Calculated properties

Q: What does r2SCAN+rVV10//rev-vdW-DF2 give for CH₃CH₂C(O)CHCHCHCH/Ru(0001) (remark: the same calculation in rev-vdW-DF2 missed its lab check)?
A: The formation energy taking CH₄(g), H₂O(g) and H₂(g) as reference states is 5.25 eV.

Q: What does r²SCAN give for a N interstitial in monoclinic Ga₂O₃ (remark: the spin is unsure; a lower state may be missing)?
A: The no. of unpaired e⁻ (charge +3) is 0.0, the no. of unpaired e⁻ (charge +2) is 1, the no. of unpaired e⁻ (charge +1) is 2, the no. of unpaired e⁻ (charge 0) is 1, the no. of unpaired e⁻ (charge -1) is 0.0 and the m_loc(N), q = +2, PAW-sphere projection is 0.42 Bohr magnetons.

Q: What does RPBE give for Cl-segregated Ir(111)/wz-AlN(0001̄) coincidence interface, N-terminated (one solute atom per 0.77 nm², matched at 4:3 surface cells, rotated by 30°, AlN strained by 1% and 1%) (remark: the same calculation in r2SCAN missed its lab check; an idealized interface, with no sites tried inside the AlN; includes a transfer of charge that parted faces wouldn't have)?
A: The effect of solute on work of separation, per solute atom, Rice-Wang (positive = cohesion-enhancing, negative = embrittling), AlN-side fracture surface carrying the solute is -3.11 eV.

Q: What does scalar-relativistic LDA give for an isolated Ne⁰–W⁰ atom pair (lowest electronic state found, spin-unrestricted) (remark: unlike r2SCAN's)?
A: The net number of unpaired electrons at 2 Å is 4.

Q: What does GGA-PBEsol give for the layered hexagonal polymorph of GaN (kept unbuckled) with calcium on 6.25% of the metal sites and 2.08% of the nitrogen sites vacant for charge balance (stress-free, one quasi-random Ga45Ca3N47 cell) (remark: not checked against measurements)?
A: The lattice constant a is 3.364 Å and the lattice constant c is 4.640 Å.

Q: What does DD-PBE0 give for a single F-for-O substitution in an amorphous InGaZnO₄ model obtained by cooling at 270 K ps⁻¹ (at an O site originally bonded to Ga at 1.82 Å, In at 2.14 Å, In at 2.32 Å) (remark: a learned potential made the glass; not checked against measurements; one site in one model)?
A: The ΔE for filling V_O with ½F₂ (q = 0 → +1, EF = E_CBM, negative if favorable) is -3.71 eV and the ΔE for filling V_O with ½F₂ (q = +2 → +1, EF = E_CBM, negative if favorable) is -4.42 eV.

Task: estimate the a mean-field microkinetic model on RPBE//rev-vdW-DF2 (worse than guessing on published processes) result for thermal TiSi₂ ALD (first pulse: Ti(CH₃CH(CH₃)O)4, second pulse: Si₃H₈, substrate: Si-terminated TiSi₂(111), Strukturbericht C54) (doses: 10 Pa for 2 s then 100 Pa for 10 s, with 5 s purges) (remark: this model missed its lab check; the model has no sink for the precursor's carbon, so any that stays limits growth; saturation is unsure, as dense layers rebuild the surface; no growth of TiSi2; that may be false, as this functional puts deposition too far uphill).
Answer: net growth per cycle of silicon at a deposition temperature of 100 °C 0.00 atoms/nm², net growth per cycle of titanium at a deposition temperature of 100 °C 0.00 atoms/nm², net growth per cycle of silicon at a deposition temperature of 200 °C 0.00 atoms/nm², net growth per cycle of titanium at a deposition temperature of 200 °C 0.00 atoms/nm², net growth per cycle of silicon at a deposition temperature of 300 °C 0.00 atoms/nm² and net growth per cycle of titanium at a deposition temperature of 300 °C 0.00 atoms/nm²

Q: What does ωB97X-D3(BJ) give for gaseous Ir(C5Me5)(C2H4) (name: (ethylene)(pentamethylcyclopentadienyl)iridium)?
A: The shortest Ir–C bond length (central atom to ligand) is 2.057 Å, the longest Ir–C distance from the central atom to a ligand is 2.231 Å and the C2H4-Ir-C5Me5 angle is 158 degrees.

Task: estimate the ωB97X-D3(BJ) result for the gas-phase oxygen transfer MoCp2 + N2O → MoOCp2 + N2 (remark: spin-contaminated).
Answer: molar activation entropy from infinitely separated reactants along the singlet reaction path at 1 bar and 298 K -181.1 J/(mol K) and ZPE correction to the singlet barrier height measured from the isolated reactants 4.3 kJ/mol

Q: What does LC-ωPBE-D3(BJ)/SMD//B3LYP-D4 give for F⁻-mediated splitting of Si(OSiH₃)₂(OCH₃)-OSiH₃ (SiO₂ model cluster) at its Si–O bond under aqueous conditions (3 further explicit waters, etchant at 1 mol/L, associative path) (remark: this method missed its lab check; the change with temperature is unreliable)?
A: The log10 of the reaction rate per bond in 1/s from the Eyring equation at 80 °C with 1 M etchant is -2.5.

Q: What does DD-PBE0 on HSE06 geometries give for the Ge-Si pair (Ge_Si–Siᵢ) in diamond cubic Si (Fd3̄m) (charge +1, spin 1/2, about Cs symmetry, nucleus: Si with 4 Si at 2.35 to 2.37 Å, 4.47 Å from the atom with the most spin) (remark: this charge is never the stable one)?
A: The net unpaired spin inside the atomic Voronoi polyhedron is 0.023 electrons.

Task: estimate the HSE result for V_O near the a-ZrO₂/a-Al₂O₃ interface (3.1 Å into the amorphous ZrO2 from interface 2, at a site bonded to 2 Zr) (remark: one site in one model; shallow levels aren't counted; a lower structure may be missing).
Answer: equilibrium charge state for EF = E_VBM of a-ZrO₂ 2 e and stable defect charge for the Fermi level at the bottom of the conduction band of amorphous ZrO₂ 0.00 e

Task: estimate the PBE0-D3(BJ)/SMD//B3LYP-D4 result for Si-O hydrolysis aided by H2NCH2CH2NH2 (aqueous, SiO₂ modeled as the cluster Si(OH)₂F-OSi(OH)₃) (3 further explicit waters, etchant at 1 mol/L, associative path) (remark: this method missed its lab check; the change with temperature is unreliable).
Answer: log10 of the reaction rate per bond in 1/s from the Eyring equation at 80 °C with 1 M etchant 4.8

Q: What does rev-vdW-DF2//r2SCAN+rVV10 give for a full inhibitor layer of octylphosphonic acid (bound by OctPO3H2 → OctPO3H2*) on a-Al₂O₃ slab with 7.2 surface OH per nm² (1.11 nm² cell, 4.5 molecules per nm²) (remark: r2SCAN+rVV10 missed its lab check on layers' densities and losses; one patch of a glass that a learned potential made; some protons have moved; the slab has a lower form)?
A: The average ΔE of reaction per molecule is -2.10 eV and the reaction energy for refilling the vacancy left by the most weakly bound molecule is -1.81 eV.

Task: estimate the ωB97X-D3(BJ) result for the homogeneous gas reaction in which GaF₃ and TiCl₄ swap ligands to yield GaClF₂ and TiCl₃F.
Answer: ΔrS(298 K, 1 bar) 21.1 J/(mol K) and zero-point vibrational energy contribution to the heat of reaction 0.4 kJ/mol

Task: estimate the PBE0-D3(BJ) on r2SCAN+rVV10 geometries result for the reaction Si-Si + HF → Si-F + H-Si of one molecule with one Si-Si bond in amorphous Si₄₀O₇₀ cell representing SiOₓ at x = 1.75 (at one 2.29 Å bond picked for a low transition state, with the attacked Si bonded to 3 O and 1 Si, and the leaving Si to 3 O and 1 Si at angles of 100°, 109° and 120° to the bond) (remark: not checked against measurements; the glass is a bond-switching model).
Answer: energy of the molecular precursor state relative to the gas-phase molecule plus the empty glass 0.26 eV